DFT results

formula	symmetry	theory	result
BiRbF6	R-3	r²SCAN	electron occupation of the 2p subshell per fluorine atom 5.6; barycentre of the filled part of the F 2p band referenced to the valence band edge Ev -0.91 eV
Li2VF5·H2O	P-1	r²SCAN+U	electron occupation of the 2p subshell per fluorine atom 5.7; barycentre of the filled part of the F 2p band referenced to the valence band edge Ev -4.60 eV
Na2ZnO4H4	P21/c	r²SCAN	electron occupation of the 3d subshell per zinc atom 9.9; barycentre of the filled part of the Zn 3d band referenced to the valence band edge Ev -3.69 eV; electron occupation of the 2p subshell per oxygen atom 5.2; barycentre of the filled part of the O 2p band referenced to the valence band edge Ev -2.19 eV; electron occupation of the 1s subshell per hydrogen atom 0.3; barycentre of the filled part of the H 1s band referenced to the valence band edge Ev -5.06 eV
ordered Ga0.75Al0.25N	Cm	r²SCAN	electron occupation of the 2p subshell per nitrogen atom 4.3; barycentre of the filled part of the N 2p band referenced to the valence band edge Ev -2.70 eV
CuNi	Pmma	r²SCAN	electron occupation of the 3d subshell per nickel atom 8.9; barycentre of the filled part of the Ni 3d band referenced to the Fermi energy -1.65 eV; electron occupation of the 3d subshell per copper atom 9.8; barycentre of the filled part of the Cu 3d band referenced to the Fermi energy -3.00 eV
Os4Ho3Si13	Pm-3n	r²SCAN	electron occupation of the 5d subshell per holmium atom 2.1; barycentre of the filled part of the Ho 5d band referenced to the Fermi energy -3.20 eV; electron occupation of the 5d subshell per osmium atom 7.3; barycentre of the filled part of the Os 5d band referenced to the Fermi energy -3.21 eV; electron occupation of the 3p subshell per silicon atom 2.7; barycentre of the filled part of the Si 3p band referenced to the Fermi energy -4.00 eV
Sr6AsN2I3	C2/m	r²SCAN+rVV10	electron occupation of the 4s subshell per arsenic atom 1.7; barycentre of the filled part of the As 4s band referenced to the valence band edge Ev -8.64 eV; electron occupation of the 4p subshell per arsenic atom 5.0; barycentre of the filled part of the As 4p band referenced to the valence band edge Ev -0.52 eV; electron occupation of the 2p subshell per nitrogen atom 4.8; barycentre of the filled part of the N 2p band referenced to the valence band edge Ev -0.46 eV
In5PtBa	P4/mmm	r²SCAN	electron occupation of the 5p subshell per indium atom 2.0; barycentre of the filled part of the In 5p band referenced to the Fermi energy -2.87 eV
Bi3InAu4Ba2	P-4m2	r²SCAN+rVV10	electron occupation of the 5p subshell per barium atom 6.0; barycentre of the filled part of the Ba 5p band referenced to the Fermi energy -14.00 eV; electron occupation of the 5d subshell per gold atom 9.7; barycentre of the filled part of the Au 5d band referenced to the Fermi energy -4.72 eV; electron occupation of the 5s subshell per indium atom 1.6; barycentre of the filled part of the In 5s band referenced to the Fermi energy -5.17 eV
SnNiAgS4	Imma	r²SCAN	electron occupation of the 5p subshell per tin atom 2.0; electron occupation of the 3p subshell per sulfur atom 4.7; barycentre of the filled part of the S 3p band referenced to the Fermi energy -3.36 eV
CuIr2La5	I4/mcm	r²SCAN	electron occupation of the 5d subshell per lanthanum atom 2.2; barycentre of the filled part of the La 5d band referenced to the Fermi energy -1.98 eV; electron occupation of the 4f subshell per lanthanum atom 0.2; barycentre of the filled part of the La 4f band referenced to the Fermi energy -1.84 eV; electron occupation of the 5d subshell per iridium atom 7.9; barycentre of the filled part of the Ir 5d band referenced to the Fermi energy -2.73 eV
CuSeS	P213	r²SCAN	electron occupation of the 3d subshell per copper atom 9.6; barycentre of the filled part of the Cu 3d band referenced to the Fermi energy -2.70 eV; electron occupation of the 4p subshell per selenium atom 4.3; barycentre of the filled part of the Se 4p band referenced to the Fermi energy -3.92 eV; electron occupation of the 3p subshell per sulfur atom 4.5; barycentre of the filled part of the S 3p band referenced to the Fermi energy -4.28 eV
SnGaY2Ge	Pmmn	r²SCAN	electron occupation of the 4p subshell per germanium atom 3.0; barycentre of the filled part of the Ge 4p band referenced to the Fermi energy -2.59 eV
IrNi2Sr2	C2/c	r²SCAN	electron occupation of the 3d subshell per nickel atom 9.0; barycentre of the filled part of the Ni 3d band referenced to the Fermi energy -1.66 eV; electron occupation of the 5d subshell per iridium atom 8.4; barycentre of the filled part of the Ir 5d band referenced to the Fermi energy -2.62 eV
Sn2In6Ag	C2/m	r²SCAN	electron occupation of the 5s subshell per tin atom 1.5; barycentre of the filled part of the Sn 5s band referenced to the Fermi energy -6.77 eV; electron occupation of the 5p subshell per tin atom 2.4; barycentre of the filled part of the Sn 5p band referenced to the Fermi energy -3.07 eV
La8As4PS3	R-3m	r²SCAN+rVV10	electron occupation of the 5d subshell per lanthanum atom 2.0; electron occupation of the 4f subshell per lanthanum atom 0.2; barycentre of the filled part of the La 4f band referenced to the Fermi energy -2.30 eV; electron occupation of the 4s subshell per arsenic atom 1.5; barycentre of the filled part of the As 4s band referenced to the Fermi energy -10.42 eV; electron occupation of the 4p subshell per arsenic atom 3.7